First-principles data

A (110) slab of C<sub>2</sub>HfNTi<sub>2</sub> [No. 107] (4.4 Å thick film) was studied in HSE06, where its DOS within ~0.2 eV of E<sub>F</sub> equals 0.202 states/eV per atom. Within MS-PBEl, a (10-10) slab of Al<sub>3</sub>IrMg<sub>2</sub> [No. 194] (4.5 Å thick film) is found to have a DOS within ~0.2 eV of E<sub>F</sub> of 0.556 states/eV per atom. BaP<sub>2</sub>Pt<sub>2</sub>Y [No. 164] was studied in v2-sregTM, where its DOS within ~0.2 eV of E<sub>F</sub> equals 0.225 states/eV per atom. Within LDA, a (001) slab of Co<sub>2</sub>Mn<sub>3</sub> [No. 15] (5.8 Å thick film) (remark: doubtful) is found to have a DOS within ~0.2 eV of E<sub>F</sub> of 1.518 states/eV per atom, a spin polarization near the Fermi level of -8.07 % and a maximum site-projected spin moment of 3.212 Bohr magnetons. A (110) slab of FeZr<sub>3</sub> [No. 123] (9.0 Å thick film) was studied in PBEsol, where its DOS within ~0.2 eV of E<sub>F</sub> equals 1.152 states/eV per atom and its spin polarization near the Fermi level equals 1.40 %. Within r2SCAN, a (010) slab of Mo<sub>13</sub>W<sub>2</sub> [No. 2] (12.8 Å thick film) (remark: doubtful: a label or description may not fit the structure that was computed) is found to have a DOS within ~0.2 eV of E<sub>F</sub> of 0.676 states/eV per atom. Within BLYP, the (111) surface of L12 TiAl3 [Pm-3m] (9.1 Å film) is found to have a DOS within ~0.2 eV of E<sub>F</sub> of 0.405 states/eV per atom. Within PBEsol, a (101) slab of InNb<sub>5</sub> [No. 123] (9.6 Å thick film) is found to have a DOS within ~0.2 eV of E<sub>F</sub> of 0.845 states/eV per atom. A slab model of the (111) surface of Sn<sub>3</sub>Yb (film thickness ~11 Å) was studied in MVS, where its DOS within ~0.2 eV of E<sub>F</sub> equals 0.334 states/eV per atom. A slab model of the (0001) surface of AuCo<sub>2</sub>Sc<sub>4</sub> (around 14 Å in thickness, indices relative to the ordered structure's axes, outermost Sc exchanged for Zr) was studied in PBEsol, where its DOS within ~0.2 eV of E<sub>F</sub> equals 0.662 states/eV per atom. The (11-20) surface of Ti2AlC [R3m] (6.1 Å film) was studied in LDA, where its DOS within ~0.2 eV of E<sub>F</sub> equals 0.843 states/eV per atom. A (101) slab of CaLa<sub>2</sub>Pt<sub>2</sub> [No. 127] (14.4 Å thick film) was studied in r2SCAN, where its DOS within ~0.2 eV of E<sub>F</sub> equals 0.846 states/eV per atom.